DFT results

formula; case; method; remark; initial-state ΔBE(O 1s) vs. the O mean in the defect-free film [eV]; ΔE_B(O 1s, initial state) with respect to the same site in the defect-free cell [eV]
amorphous Ga-Zn mixed oxide with a molar Ga-to-Zn ratio of 1:5; "O atom (bonded to 2 Ga and 1 Zn; 3.95 Å from the defect) at interstitial H (charge +1; as a hydroxyl; nearest metals Zn at 2.3 Å, Zn at 2.3 Å, Zn at 2.4 Å, Zn at 2.6 Å and Zn at 2.9 Å)"; DFT (r2SCAN); "not checked against measurements; a learned potential made the glass; without the cell's charged background, about 0.2 eV higher per unit of positive charge; with the core hole its sign may differ"; 0.24; -0.05
amorphous In-Zn oxide (In:Zn = 2:1); "O atom (bonded to 2 In and 2 Zn; 3.59 Å from the defect) at an O vacancy (charge +2; the missing O was bonded to 2 In and 1 Zn; nearest metals In at 2.1 Å, Zn at 2.4 Å, In at 3.0 Å, Zn at 3.0 Å and In at 3.2 Å)"; DFT (r2SCAN); "not checked against measurements; a learned potential made the glass; includes a lasting rearrangement of the glass; without the cell's charged background, about 0.2 eV higher per unit of positive charge; with the core hole its sign may differ"; -0.20; -0.11
amorphous In-Ga oxide (In:Ga = 1:5); "O atom (bonded to 1 In and 2 Ga; 3.37 Å from the defect) at interstitial H (charge +1; as a hydroxyl; nearest metals Ga at 2.4 Å, Ga at 2.5 Å, Ga at 2.6 Å, In at 2.8 Å and Ga at 2.8 Å)"; DFT (r2SCAN); "not checked against measurements; a learned potential made the glass; without the cell's charged background, about 0.2 eV higher per unit of positive charge; with the core hole its sign may differ"; -0.17; 0.29
amorphous In-Ga mixed oxide with a molar In-to-Ga ratio of 1:1; "O atom (bonded to 1 In and 2 Ga; 3.90 Å from the defect) at interstitial H (charge -1; as H on metal; nearest metals Ga at 1.5 Å, In at 2.3 Å, Ga at 3.2 Å, In at 3.3 Å and Ga at 3.3 Å)"; DFT (r2SCAN); "not checked against measurements; a learned potential made the glass; usually not the lowest form at this charge; without the cell's charged background, about 0.2 eV higher per unit of positive charge; with the core hole its sign may differ"; 0.33; 0.00
amorphous In-Ga-Zn oxide (In:Ga:Zn = 2:1:2); "O atom (bonded to 2 In, 1 Ga and 1 Zn; 2.97 Å from the defect) at an O vacancy holding one H (charge -1; as H on metal; the missing O was bonded to 2 In and 2 Zn; nearest metals In at 2.0 Å, Zn at 2.0 Å, In at 2.1 Å, Zn at 2.3 Å and Ga at 3.4 Å)"; DFT (r2SCAN); "not checked against measurements; a learned potential made the glass; it may ionize in a larger cell; metals trap two of the electrons, and in HSE06 such forms are almost never as stable as charge +1; without the cell's charged background, about 0.2 eV higher per unit of positive charge; with the core hole its sign may differ"; 0.20; -0.10
amorphous In-Zn mixed oxide with a molar In-to-Zn ratio of 1:3; "O atom (bonded to 2 In and 2 Zn; 3.80 Å from the defect) at an O vacancy holding one H (charge -1; as H on metal; the missing O was bonded to 1 In and 3 Zn; nearest metals Zn at 1.9 Å, Zn at 2.0 Å, Zn at 2.1 Å, In at 2.2 Å and Zn at 3.1 Å)"; DFT (r2SCAN); "not checked against measurements; a learned potential made the glass; it may ionize in a larger cell; metals trap two of the electrons, and in HSE06 such forms are almost never as stable as charge +1; without the cell's charged background, about 0.2 eV higher per unit of positive charge; with the core hole its sign may differ"; -0.42; -0.08
amorphous In-Zn mixed oxide with a molar In-to-Zn ratio of 1:2; "O atom (bonded to 4 In; 2.70 Å from the defect) at interstitial H (charge -1; as H on metal; nearest metals Zn at 1.8 Å, In at 2.0 Å, Zn at 2.8 Å, Zn at 3.0 Å and In at 3.0 Å)"; DFT (r2SCAN); "not checked against measurements; a learned potential made the glass; usually not the lowest form at this charge; without the cell's charged background, about 0.2 eV higher per unit of positive charge; with the core hole its sign may differ"; -0.43; -0.34
a-InGaZnO (In:Ga:Zn = 4:1:1); "O atom (bonded to 3 In; to 3 In and 1 Zn without the defect; 2.58 Å from the defect) at an O vacancy holding one H (charge +1; as H on metal; the missing O was bonded to 3 In; nearest metals In at 2.1 Å, In at 2.2 Å, In at 2.9 Å, In at 3.7 Å and In at 3.7 Å)"; DFT (r2SCAN); "not checked against measurements; a learned potential made the glass; without the cell's charged background, about 0.2 eV higher per unit of positive charge; with the core hole its sign may differ"; -0.64; -0.17
a-InGaZnO (In:Ga:Zn = 3:2:1); "O atom (bonded to 3 In and 1 Ga; 3.56 Å from the defect) at interstitial H (charge +1; as a hydroxyl; nearest metals Ga at 2.5 Å, In at 2.6 Å, In at 2.7 Å, In at 2.8 Å and In at 2.8 Å)"; DFT (r2SCAN); "not checked against measurements; a learned potential made the glass; without the cell's charged background, about 0.2 eV higher per unit of positive charge; with the core hole its sign may differ"; 0.13; 0.21
amorphous In-Ga-Zn oxide (In:Ga:Zn = 5:1:6); "O atom (bonded to 2 In and 1 Zn; 2.72 Å from the defect) at an O vacancy holding one H (charge +1; as H on metal; the missing O was bonded to 2 In and 2 Zn; nearest metals Zn at 1.7 Å, In at 2.0 Å, In at 2.6 Å, Zn at 2.8 Å and Zn at 3.0 Å)"; DFT (r2SCAN); "not checked against measurements; a learned potential made the glass; without the cell's charged background, about 0.2 eV higher per unit of positive charge; with the core hole its sign may differ"; -0.14; 0.22
amorphous Ga-Zn mixed oxide with a molar Ga-to-Zn ratio of 1:1; "O atom (bonded to 1 Ga and 2 Zn; 3.40 Å from the defect) (the lower in shift of 2 such) at an O vacancy holding one H (charge -1; as H on metal; the missing O was bonded to 1 Ga and 3 Zn; nearest metals Zn at 1.7 Å, Ga at 1.7 Å, Zn at 1.8 Å, Zn at 2.1 Å and Zn at 3.7 Å)"; DFT (r2SCAN); "not checked against measurements; a learned potential made the glass; it may ionize in a larger cell; metals trap two of the electrons; without the cell's charged background, about 0.2 eV higher per unit of positive charge; with the core hole its sign may differ"; -0.66; -0.17
amorphous In-Ga mixed oxide with a molar In-to-Ga ratio of 1:2; "O atom (bonded to 2 In and 1 Ga; 3.46 Å from the defect) at an O vacancy holding one H (charge -1; as H on metal; the missing O was bonded to 1 In and 2 Ga; nearest metals Ga at 1.7 Å, Ga at 1.9 Å, In at 2.2 Å, In at 3.2 Å and Ga at 3.5 Å)"; DFT (r2SCAN); "not checked against measurements; a learned potential made the glass; the structure isn't a minimum in HSE06; metals trap two of the electrons, and in HSE06 such forms are almost never as stable as charge +1; without the cell's charged background, about 0.2 eV higher per unit of positive charge; with the core hole its sign may differ"; -0.79; 0.03